Q: What does scalar-relativistic MP2 give for the Br + Sb system (two neutral atoms in free space) (lowest-lying state found, measured from the free-atom dissociation limit) (remark: not checked against measurements)?
A: The potential energy of interaction with the atoms 0.45 Å apart is 3569.7 eV, the potential energy of interaction with the atoms 0.5 Å apart is 2593.9 eV, the potential energy of interaction with the atoms 0.6 Å apart is 1480.5 eV, the potential energy of interaction with the atoms 0.7 Å apart is 895.5 eV, the potential energy of interaction with the atoms 0.8 Å apart is 546.1 eV and the potential energy of interaction with the atoms 0.9 Å apart is 335.9 eV.

Task: estimate the scalar-relativistic PBE0 result for the Ge + Sn system (two neutral atoms in free space) (lowest-lying state found, measured from the free-atom dissociation limit) (remark: not checked against measurements).
Answer: potential energy of interaction with the atoms 0.7 Å apart 764.2 eV, potential energy of interaction with the atoms 0.8 Å apart 469.1 eV, potential energy of interaction with the atoms 0.9 Å apart 286.1 eV, potential energy of interaction with the atoms 1 Å apart 174.7 eV, potential energy of interaction with the atoms 1.1 Å apart 108.2 eV and potential energy of interaction with the atoms 1.2 Å apart 68.18 eV

Task: estimate the scalar-relativistic PBE0 result for an isolated pair of neutral O atoms (lowest electronic state found, relative to the separate atoms) (remark: not checked against measurements).
Answer: potential energy of interaction with the atoms 0.3 Å apart 686.3 eV, potential energy of interaction with the atoms 0.35 Å apart 479.1 eV, potential energy of interaction with the atoms 0.4 Å apart 334.5 eV, potential energy of interaction with the atoms 0.45 Å apart 233.4 eV, potential energy of interaction with the atoms 0.5 Å apart 163.2 eV and potential energy of interaction with the atoms 0.6 Å apart 79.17 eV

Task: estimate the scalar-relativistic LDA result for an isolated pair of neutral Na and Tc atoms (lowest electronic state found, relative to the separate atoms) (remark: not checked against measurements).
Answer: potential energy of interaction with the atoms 1.1 Å apart 52.56 eV, potential energy of interaction with the atoms 1.2 Å apart 34.50 eV, potential energy of interaction with the atoms 1.3 Å apart 22.47 eV, potential energy of interaction with the atoms 1.4 Å apart 14.29 eV, potential energy of interaction with the atoms 1.5 Å apart 9.185 eV and potential energy of interaction with the atoms 1.6 Å apart 6.027 eV

Task: estimate the scalar-relativistic MP2 result for the He + Mo system (two neutral atoms in free space) (lowest-lying state found, measured from the free-atom dissociation limit) (remark: not checked against measurements).
Answer: potential energy of interaction with the atoms 0.3 Å apart 763.2 eV, potential energy of interaction with the atoms 0.35 Å apart 544.8 eV, potential energy of interaction with the atoms 0.4 Å apart 393.9 eV, potential energy of interaction with the atoms 0.45 Å apart 287.7 eV, potential energy of interaction with the atoms 0.5 Å apart 212.8 eV and potential energy of interaction with the atoms 0.6 Å apart 121.5 eV

Q: What does scalar-relativistic LDA give for the Sc + Ta system (two neutral atoms in free space) (lowest-lying state found, measured from the free-atom dissociation limit) (remark: not checked against measurements)?
A: The potential energy of interaction with the atoms 0.7 Å apart is 614.7 eV, the potential energy of interaction with the atoms 0.8 Å apart is 359.2 eV and the potential energy of interaction with the atoms 0.9 Å apart is 213.8 eV.

Task: estimate the scalar-relativistic Hartree-Fock result for the Tc + W system (two neutral atoms in free space) (lowest-lying state found, measured from the free-atom dissociation limit) (remark: not checked against measurements).
Answer: potential energy of interaction with the atoms 0.35 Å apart 10617.4 eV, potential energy of interaction with the atoms 0.4 Å apart 7268.2 eV, potential energy of interaction with the atoms 0.45 Å apart 5069.4 eV, potential energy of interaction with the atoms 0.5 Å apart 3562.9 eV, potential energy of interaction with the atoms 0.6 Å apart 1891.7 eV and potential energy of interaction with the atoms 0.7 Å apart 1080.0 eV

Task: estimate the scalar-relativistic Hartree-Fock result for the He + Kr system (two neutral atoms in free space) (lowest-lying state found, measured from the free-atom dissociation limit) (remark: the same calculation in r2SCAN missed its lab check on noble gases' repulsion below 80 eV).
Answer: potential energy of interaction with the atoms 0.3 Å apart 629.4 eV, potential energy of interaction with the atoms 0.35 Å apart 452.2 eV, potential energy of interaction with the atoms 0.4 Å apart 337.4 eV, potential energy of interaction with the atoms 0.45 Å apart 256.4 eV, potential energy of interaction with the atoms 0.5 Å apart 196.3 eV and potential energy of interaction with the atoms 0.6 Å apart 117.7 eV